Computed values

Ba₂BiNbO₆ (R3̄, no. 148) / an optimally tuned hybrid (PBE-based) / tuned short-range exact-exchange mixing parameter: 20.4 % / spread of the Wannier function used for tuning: 1.42 Å²
Li₃ClF₆ (Cm, no. 8) / HSE / atomic volume: 11 Å3/atom
MgZn2-type ZrRe₂ / r²SCAN / width of the hyperbolic energy window: 0.00 eV / CIELAB chroma: 6 / lightness in CIE L*a*b* colour space: 83 / red–green coordinate a*: 2 / color coordinate b*: 6 / minimum plasma energy over polarizations: 4.05 eV
Mg₂ZnWN₄ (I4̄2m, no. 121) / HSE / calculated band gap: 3.2 eV